vdW-DF3-opt2 gives NaGeSb (space group P6₃mc) (-1% biaxial strain in the (0001) plane) a V/N of 27.6 Å^3/atom.